| Formula | System | Theory | Remark | Lattice thermal conductivity at 300 K for a defect concentration of 1 × 10²¹ cm⁻³ [W m⁻¹ K⁻¹] |
|---|---|---|---|---|
| 4H-silicon carbide | Co replacing C (Co_C), 4H, C(k) site, q = -1, off-center Co (vacancy-interstitial-like), no phonon-carrier scattering, orientational average | r2SCAN + T-matrix and Boltzmann transport | this method missed its lab check on dopants that give free carriers; the defect's scattering is probably a little low; rough, as it's largely extrapolated to long waves | 55.0 |